- tetragonal Ag2CuAl (P4mm): DFT-PBEsol (remark: without LO-TO splitting) highest-frequency Γ mode without LO–TO splitting 267 cm-1
- rhombohedral SrThCl6 (R-3): PET-OMat-S+D3(BJ) (machine-learned potential) (remark: without LO-TO splitting) highest-frequency Γ mode without LO–TO splitting 301 cm-1
- orthorhombic InAu3Sn (Pmmn): DFT-PBEsol (remark: without LO-TO splitting) highest-frequency Γ mode without LO–TO splitting 170 cm-1
- hexagonal Mg3RhPt2In3 (P-62m): PET-OMat-S (machine-learned potential) (remark: without LO-TO splitting) highest-frequency Γ mode without LO–TO splitting 245 cm-1
- tetragonal La6Sn3O2 (I4/mmm): DFT-PBEsol (remark: without LO-TO splitting) highest-frequency Γ mode without LO–TO splitting 286 cm-1
- monoclinic In2Sb4Te9 (Cm): MACE-MPA-0+D3(BJ) (machine-learned potential) (remark: without LO-TO splitting) highest-frequency Γ mode without LO–TO splitting 169 cm-1
- monoclinic La2AgP2O (C2/m): DFT-PBEsol (remark: without LO-TO splitting) highest-frequency Γ mode without LO–TO splitting 443 cm-1
- monoclinic Pd3NiSe8 (C2/m): rVV10 (remark: without LO-TO splitting) highest-frequency Γ mode without LO–TO splitting 232 cm-1
- monoclinic VSnS4 (P21/c): PET-OMat-S (machine-learned potential) (remark: without LO-TO splitting) highest-frequency Γ mode without LO–TO splitting 377 cm-1
- triclinic BaSr2CrF8 (P-1): DFT-PBEsol (remark: without LO-TO splitting) highest-frequency Γ mode without LO–TO splitting 486 cm-1
- BaSrAu4 (Immm): PET-OMat-S (machine-learned potential) (remark: without LO-TO splitting) highest-frequency Γ mode without LO–TO splitting 116 cm-1
- Pt3In2Sb (Cmcm): DFT-PBEsol (remark: without LO-TO splitting) highest-frequency Γ mode without LO–TO splitting 204 cm-1
- rhombohedral CoCu5Al (R3m): DFT-PBEsol (remark: without LO-TO splitting) highest-frequency Γ mode without LO–TO splitting 314 cm-1
- tetragonal MnCo3Al2 (P4/mmm): PET-OMat-S (machine-learned potential) (remark: without LO-TO splitting) highest-frequency Γ mode without LO–TO splitting 370 cm-1
- rhombohedral BaRhZn2 (R3m): PET-OMat-S (machine-learned potential) (remark: without LO-TO splitting) highest-frequency Γ mode without LO–TO splitting 202 cm-1
- tetragonal VMo4Ir5 (P4/mmm): DFT-PBEsol (remark: without LO-TO splitting) highest-frequency Γ mode without LO–TO splitting 285 cm-1